With PW6B95-D3(BJ)//ωB97X-D3(BJ), we obtain for the gas-phase oxidative addition Rh(acac) + Cl2 → Rh(acac)Cl2 (acac: acetylacetonate) (remark: the same calculation in ωB97M-V missed its lab check on transition metals' reaction enthalpies; a ground state's spin is unsure) an enthalpy of reaction at 298 K of -318.5 kJ/mol.

Calculations on the gas-phase abstraction Ta((CH3)3CN)(N(CH3)2)3 + OH → Ta((CH3)3CN)(CH3NCH2)(N(CH3)2)2 + H2O with ωB97X-D3(BJ) yield an entropy change of the reaction at 298 K and 1 bar of 25.5 J/(mol K) and a ΔZPE of reaction of -3.7 kJ/mol.

Calculations on the etch step *RuO2 + *F → RuO2F(g) (the Ru is an adatom, and takes F from the terrace) on Ru(10-10) with 1.1×10¹⁴ cm⁻² F adsorbed on the terrace (0.92 nm² supercell) with r2SCAN+rVV10 (remark: r2SCAN+rVV10's magnetism here may be an artefact; the open-shell product is less sure) yield a zero-point vibrational energy correction to the reaction energy, final state the separated products of -0.03 eV.

Calculations on the P_Si–Ti_Hf complex in hafnium orthosilicate (No. 141) (q = -3, S = 1, approximate C1 symmetry) with r2SCAN on HSE06 geometries yield an integrated spin density summed over all Hf sites of 0.05 electrons, an integrated spin density summed over all O sites of 0.23 electrons, an integrated spin density summed over all P sites of 0.01 electrons, an integrated spin density summed over all Si sites of 0.02 electrons and an integrated spin density summed over all Ti sites of 1.68 electrons.